Simulation summary

With DFT-PBE, we obtain for Ti2SrB2O7 in R32 (+3% strain applied along the [11-20] axis) a net magnetic moment μ of 0.17 μB/atom.
With r2SCAN+rVV10, we obtain for BiY3O4Se2 in Amm2 a hole effective mass (harmonic mean over directions) of 0.642 m_e.
With MACE-MPA-0 (machine-learned potential), we obtain for spinel Sn3N4 an energy relative to the P63/m phase of -117.0 meV atom⁻¹.
With DFT-PBEsol, we obtain for CrMoC2 in P63/mmc ((0001) in-plane biaxial strain of +1%) a strain-induced change in total energy of 3.825 meV atom⁻¹ and a direction-averaged in-plane stress σip (positive for tension) of 6.734 GPa.
Calculations on AlGaIn2S6 in R3 with MACE-MPA-0 (machine-learned potential) (remark: without LO-TO splitting) yield a highest optical phonon frequency at Γ of 331 cm⁻¹.
Calculations on Pb3Si3N8 in R3 with B3LYP yield a calculated smallest valence-to-conduction band gap at the same k-point of 1.881 eV.
Experimentally, unstrained BN (graphite-like, P63/mmc) has a density of 2.25 g/cm³ (crystal specific gravity). Experimentally, unstrained BN (hexagonal (layered), P63/mmc) has a = 2.504, c = 6.661 Å. With rev-vdW-DF2, we obtain for h-BN (-0.8% strain applied along the [11-20] axis) a unit-cell edge length c of 6.545 Å, a crystallographic density Dx of 2.323 g/cc, a ⟨dNN⟩ of 1.443 Å, a smallest first-neighbour distance of nitrogen of 1.443 Å, a longest N–neighbour distance in the first coordination sphere of 1.449 Å and an average Poisson strain of 0.068 %.
Experimentally, unstrained SiO2 (phase not stated) has a band gap of 9.0 eV (300 K). Calculations on orthorhombic tridymite (SiO2) in C2221 ((001) in-plane biaxial strain of +2%) with DFT-PBE yield a calculated band gap of 5.42 eV.
With DFT-PBE, we obtain for TaW2Co2 in I4/mmm a ΔEf of 0.09 eV per atom.
With DFT-r2SCAN, we obtain for Hf3Si3N8 in C2 (at 20 GPa) an atomic volume of 10.5 Å³/atom.
Calculations on Ga6Se7 in P21/m (at 4 GPa) with DFT (LDA) yield an atomic volume of 19.4 Å³/atom.
Calculations on Sn2CaPbO6 in P4/mmm (at 4 GPa) with DFT-PBE yield an a of 4.060 Å, a unit-cell edge length c of 8.124 Å, a crystallographic density Dx of 7.199 g/cc, a ⟨dNN⟩ of 2.190 Å, a smallest first-neighbour distance of tin of 2.011 Å and a longest Sn–neighbour distance in the first coordination sphere of 2.051 Å.
In the lab, Y2O3 (Ia-3) shows a band gap of 5.5 eV. With mBJ, we obtain for Y2O3 in R-3c a calculated band gap of 6.09 eV.
Calculations on Hg4Sb in R-3m with DFT-r2SCAN yield a near-Fermi-level density of states (DOS, window half-width ≈ 0.2 eV) of 0.354 states/eV per atom.
Calculations on BiAlAg6 in Pmm2 (+1.5% strain applied along the [010] axis) with DFT-PBE yield an a of 4.693 Å, a length of lattice vector b of 6.626 Å, a unit-cell edge length c of 4.970 Å, a crystallographic density Dx of 9.487 g/cc, a ⟨dNN⟩ of 2.876 Å and a smallest first-neighbour distance of aluminum of 2.858 Å.
With revPBE, we obtain for NbNaO2 in P-3m1 (remark: doubtful: it includes the strain energy of another functional's geometry) a ΔE vs. P63/mmc order of 569.3 meV atom⁻¹.